Calculated properties

With vdW-DF-cx, we obtain for rhombohedral Sb2Te3 a net magnetic moment μ of 0.00 μB/atom.
With r²SCAN+rVV10, we obtain for Na2Pb3S4 (R-3m) a net magnetic moment μ of 0.00 μB/atom.
With r2SCAN, we obtain for orthorhombic Hf6InN4 (Cmcm) a net magnetic moment μ of 0.00 μB/atom.
Calculations on rhombohedral LaOF with r²SCAN+rVV10 yield a net magnetic moment μ of 0.00 μB/atom.
With r2SCAN, we obtain for triclinic TcLa4Si5O18 (P1) a net magnetic moment μ of 0.04 μB/atom.
With r2SCAN, we obtain for monoclinic PtNi6Hf2 (C2/m) a net magnetic moment μ of 0.00 μB/atom.
With r2SCAN, we obtain for trigonal Al3Ca3SbSi2O14 (P321) a net magnetic moment μ of 0.00 μB/atom.
With r²SCAN+rVV10, we obtain for triclinic Ga15PtSe40 (P1) (remark: the magnetic order is undecided) a net magnetic moment μ of 0.02 μB/atom.
With r2SCAN, we obtain for tetragonal WSi (P4/nmm) a net magnetic moment μ of 0.00 μB/atom.
Calculations on Ti5ON4 (Immm) with r2SCAN yield a net magnetic moment μ of 0.00 μB/atom.
With r2SCAN, we obtain for cubic MgSc2Th (Fm-3m) (remark: the magnetic order is undecided) a net magnetic moment μ of 0.41 μB/atom.
Calculations on rhombohedral Ga3Co2Fe3 (R3m) with r2SCAN yield a net magnetic moment μ of 1.24 μB/atom.
Calculations on tetragonal BeGeAs2 (I-42d) with r2SCAN yield a net magnetic moment μ of 0.00 μB/atom.
With r2SCAN, we obtain for orthorhombic BiMg2O6P (Cmcm) a net magnetic moment μ of 0.00 μB/atom.
Calculations on orthorhombic VTlO3 (Pbcm) with HSE06 yield a net magnetic moment μ of 0.00 μB/atom.
With r²SCAN+rVV10, we obtain for Y3Cu3Sb4 (I-43d) a net magnetic moment μ of 0.00 μB/atom.